Calculated properties

Q: What does ωB97M-V//r2SCAN+rVV10 give for the etch step (*Si)2SiBr2 + Br2(g) → (*Si)SiBr3 + *SiBr (Br2 breaking the Si-Si back bond; once the site has reacted with 1 HBr) on Si(111), with one H on each top Si atom (1.15 nm² cell) (remark: not checked against measurements)?
A: The energy of adsorption before the reaction step (negative if bound) is -0.22 eV and the energy change of reaction from isolated reactants to product, best site found is -1.12 eV.